{"formula": "amorphous indium gallium zinc oxide (In:Ga:Zn = 5:1:6 in atomic ratio) with interstitial chlorine", "case": "per-site values, averaged", "xc": "hybrid DFT (HSE06)", "remark": "a learned potential made the glass; not checked against measurements; a lower hop is often missed; one hop doesn't show how mobile it is", "lowest single-hop barrier (charge -1, Cl moves to another place) [eV]": 1.57}
{"formula": "interstitial hydrogen in amorphous indium tungsten oxide (In:W = 14:1)", "case": "per-site values, averaged", "xc": "DFT (r2SCAN)", "remark": "a learned potential made the glass; not checked against measurements; in r2SCAN it would probably ionise first at most sites", "lowest single-hop barrier (charge -1, H moves among the metals) [eV]": 0.92}
{"formula": "interstitial F in amorphous In-Zn oxide (In:Zn = 1:2)", "case": "mean over sites", "xc": "HISS", "remark": "a learned potential made the glass; not checked against measurements; a lower hop is often missed; one hop doesn't show how mobile it is", "lowest single-hop barrier (charge -1, F moves to another place) [eV]": 1.00}
{"formula": "Cl on O's site in amorphous InGaZnO4 (cooled at 270 K/ps)", "case": "mean over sites", "xc": "DD-PBE0", "remark": "a learned potential made the glass; not checked against measurements; a lower hop is often missed; one hop doesn't show how mobile it is; the sites that gave a value needn't be typical", "lowest single-hop barrier (charge +1, Cl moves to another place) [eV]": 1.81}
{"formula": "interstitial O in amorphous Ga-Zn oxide (Ga:Zn = 1:2)", "case": "mean over sites", "xc": "HISS", "remark": "a learned potential made the glass; not checked against measurements; it may sooner change its charge at some sites; a lower hop is often missed", "lowest single-hop barrier (charge -2, the spare oxide ion moves on) [eV]": 0.92}
{"formula": "interstitial hydrogen in amorphous indium titanium oxide (In:Ti = 5:1)", "case": "per-site values, averaged", "xc": "HISS", "remark": "a learned potential made the glass; not checked against measurements; in r2SCAN it would probably ionise first at some sites", "lowest single-hop barrier (charge -1, H moves among the metals) [eV]": 0.73}
{"formula": "interstitial O in amorphous In-Zn oxide (In:Zn = 1:3)", "case": "mean over sites", "xc": "hybrid DFT (HSE06)", "remark": "a learned potential made the glass; not checked against measurements; it may sooner change its charge at some sites; a lower hop is often missed", "lowest single-hop barrier (charge -2, the spare oxide ion moves on) [eV]": 0.69}
{"formula": "interstitial hydrogen in amorphous indium tin oxide (In:Sn = 5:1)", "case": "per-site values, averaged", "xc": "DD-PBE0", "remark": "a learned potential made the glass; not checked against measurements", "lowest single-hop barrier (charge +1, the proton moves to another O) [eV]": 0.64}
{"formula": "interstitial H in amorphous SnO2", "case": "mean over sites", "xc": "HSE06 (relaxed in HSE06)", "remark": "a learned potential made the glass; not checked against measurements; only 6 of 18 sites gave a value; in r2SCAN it would probably ionise first at some sites", "lowest single-hop barrier (charge -1, H moves among the metals) [eV]": 0.81}
{"formula": "interstitial N2 in amorphous InGaZnO_x (In:Ga:Zn = 2:2:1)", "case": "mean over sites beside voids", "xc": "DFT (r2SCAN)", "remark": "a learned potential made the glass; not checked against measurements; a lower hop is often missed; one hop doesn't show how mobile it is; the sites that gave a value needn't be typical", "lowest single-hop barrier (charge 0, N2 moves to another place) [eV]": 1.20}
{"formula": "V_O in a-In-Si-Zn-O (In:Si:Zn = 3:1:2)", "case": "per-site values, averaged", "xc": "hybrid DFT (HSE06)", "remark": "a learned potential made the glass; not checked against measurements", "lowest single-hop barrier (charge +2, the vacancy moves) [eV]": 0.74}
{"formula": "interstitially incorporated N2 molecule in amorphous-phase In2O3", "case": "mean over sites beside voids", "xc": "HSE06 (relaxed in HSE06)", "remark": "a learned potential made the glass; not checked against measurements; a lower hop is often missed; one hop doesn't show how mobile it is; the sites that gave a value needn't be typical", "lowest single-hop barrier (charge 0, N2 moves to another place) [eV]": 1.49}